Calculated properties

r2SCAN shifted to the HSE06 gap gives Na3U3NpN8 (space group R-3m) an ordinary index n_o at 589 nm (E ⊥ c) of 2.75 and a refractive index along the c axis at 589 nm of 2.13.
r2SCAN+U shifted to the HSE06 gap gives Br7In3U (space group P1) a refractive index at 589 nm at 37° to the c axis of 2.25, a refractive index n at 34° from [010] (λ = 589 nm) of 2.37 and a 589 nm refractive index along an indicatrix axis inclined at 39° to a of 2.44.
r2SCAN+U shifted to the HSE06 gap gives CaCr2O4 (space group Cmcm) a refractive index along the a axis at 589 nm of 2.18, a refractive index along the b axis at 589 nm of 2.15 and a refractive index along the c axis at 589 nm of 2.16.
r2SCAN+rVV10 shifted to the HSE06 gap gives C15H17F2NO (space group P-1) a refractive index n at 43° from [010] (λ = 589 nm) of 1.58, a 589 nm refractive index along an indicatrix axis inclined at 36° to a of 1.74 and a refractive index at 589 nm at 24° to the c axis of 1.75.
r2SCAN+rVV10 shifted to the HSE06 gap gives C2H14N2O6P2 (space group P21/c) a refractive index along the b axis at 589 nm of 1.53, a refractive index at 589 nm at 10° to the c axis of 1.56 and a refractive index n for 589 nm light polarised nearly normal to the b–c plane of 1.57.
r2SCAN+rVV10 shifted to the HSE06 gap predicts that C10H8Cl3NOS (space group P-1) has a refractive index at 589 nm at 31° to the c axis of 1.65, a 589 nm refractive index along an indicatrix axis inclined at 5° to a of 1.87 and a refractive index n at 45° from [010] (λ = 589 nm) of 1.91.
r2SCAN+U shifted to the HSE06 gap gives SrCr2O4 (space group Pmmn) a refractive index along the a axis at 589 nm of 2.04, a refractive index along the b axis at 589 nm of 1.97 and a refractive index along the c axis at 589 nm of 2.05.
r2SCAN shifted to the HSE06 gap gives NbO3Rb (space group P4mm) an ordinary index n_o at 589 nm (E ⊥ c) of 2.05 and a refractive index along the c axis at 589 nm of 1.95.
r2SCAN+U shifted to the HSE06 gap gives Ca2NiO6Po (space group P21/c) a refractive index at 589 nm at 28° to the c axis of 2.41, a 589 nm refractive index along an indicatrix axis inclined at 61° to a of 2.42 and a refractive index n at 31° from [010] (λ = 589 nm) of 2.44.
r2SCAN shifted to the HSE06 gap gives C2Sr (space group C2/m) a refractive index along the b axis at 589 nm of 1.79, a refractive index along the c axis at 589 nm of 1.94 and a refractive index along a* (λ = 589 nm) of 1.96.
r2SCAN+U shifted to the HSE06 gap predicts that Co3Cs2F12Pb (space group P-1) has a refractive index at 589 nm at 18° to the c axis of 1.60, a 589 nm refractive index along an indicatrix axis inclined at 43° to a of 1.72 and a refractive index n at 20° from [010] (λ = 589 nm) of 1.84.
r2SCAN+rVV10 shifted to the HSE06 gap predicts that Cs3TlZn2Br8 (space group P-3m1) has an ordinary index n_o at 589 nm (E ⊥ c) of 1.83 and a refractive index along the c axis at 589 nm of 1.90.
r2SCAN shifted to the HSE06 gap gives Ag2F6Te (space group P42/mnm) an ordinary index n_o at 589 nm (E ⊥ c) of 1.78 and a refractive index along the c axis at 589 nm of 1.80.
r2SCAN+rVV10 shifted to the HSE06 gap gives InScSe3Zn (space group Cmcm) a refractive index along the a axis at 589 nm of 3.37, a refractive index along the b axis at 589 nm of 3.48 and a refractive index along the c axis at 589 nm of 3.44.
r2SCAN+rVV10 shifted to the HSE06 gap gives AcK3La2Te6 (space group C2/m) a RI (λ = 589 nm, ⊥ ab plane) of 2.51, a refractive index along the b axis at 589 nm of 2.74 and a refractive index along the a axis at 589 nm of 2.74.
r2SCAN shifted to the HSE06 gap predicts that Ba2O5RbTa (space group Immm) has a refractive index along the a axis at 589 nm of 1.96, a refractive index along the b axis at 589 nm of 1.95 and a refractive index along the c axis at 589 nm of 2.02.